crystal & symmetry & case & functional & surface energy per unit area [J/m^2] \\
\hline
V$_{5}$Si & Cmmm, orthorhombic & (010)-oriented surface & r2SCAN & 2.3 \\
LuNiP & P6$_{3}$/mmc, hexagonal & (10-13)-oriented surface, without spin polarization & r2SCAN & 1.8 \\
RuSe$_{2}$ & Pa-3, cubic & (110)-oriented surface & r2SCAN+rVV10 & 1.6 \\
ScInS$_{3}$ & C2/m, monoclinic & (11-2)-oriented surface & r2SCAN & 0.5 \\